Calculated properties

r2SCAN+rVV10 gives a (11-28) slab of YCsP2Se6 [P312] (remark: perhaps lowered by a distortion) a surface energy of 0.30 J/m².
DFT (r2SCAN) gives the (310) surface of Li3AgTa2Nb2O12 [Pn-3] (remark: perhaps lowered by a distortion) a surface energy of 1.34 J/m².
DFT (r2SCAN) gives a (332) slab of La4Ge3 [I-43d] a surface energy of 1.03 J/m².
DFT (r2SCAN) gives the (10-12) surface of Hf2AlN MAX phase [P63/mmc] a surface energy of 1.99 J/m².
r2SCAN+rVV10 gives the (210) surface of Ba3PbSe4 [Pm-3m] a surface energy of 0.55 J/m².
DFT (r2SCAN) predicts that a (0001) slab of Cu3RbO2 [P-3m1] (remark: may be polar) has a surface energy of 0.64 J/m².
DFT (r2SCAN) gives a (20-1) slab of Ti2PoO6 [C2/c] (remark: perhaps lowered by a distortion) a surface energy of 0.70 J/m².
DFT-PBEsol gives a (110) slab of RhAlSr2O6 [Fm-3m] a surface energy of 1.40 J/m².
DFT (r2SCAN) gives a (311) slab of Lu2CaO4 [Fd-3m] a surface energy of 1.45 J/m².
DFT (r2SCAN) gives the (110) surface of baddeleyite-type TiO2 [P21/c] a surface energy of 1.16 J/m². Experiment gives TiO2 (rutile, P42/mnm) a mean surface energy of 2.2 J/m² (anhydrous surface).
r2SCAN+rVV10 gives a (01-12) slab of Sn2MgTe3 [P-3m1] a surface energy of 0.33 J/m².
r2SCAN+rVV10 predicts that the (101) surface of AgMg2AlSe4 [I-42m] has a surface energy of 0.64 J/m².
r2SCAN+rVV10 predicts that a (10-10) slab of AlFeCsH6 [P-3m1] (non-spin-polarized) has a surface energy of 0.14 J/m².
DFT (r2SCAN) gives a (001) slab of Mo2MgO7 [P2_1] a surface energy of 0.32 J/m².
r2SCAN+rVV10 gives a (001) slab of TaCs3Sb8 [C2] a surface energy of 0.20 J/m².
r2SCAN+rVV10 predicts that a (11-20) slab of ZnCdCuLuTe4 [R3m] has a surface energy of 0.51 J/m².